DFT results

ordered Ga0.75Al0.25P (P3m1), Pb replacing Al (PbAl) (site 1 of 2), 1 in 6 | DFT-LDA | theoretical largest eigenvalue gap in the neighborhood of the Fermi level: 0.518 eV | theoretical E_LUMO − E_HOMO: 0.000 eV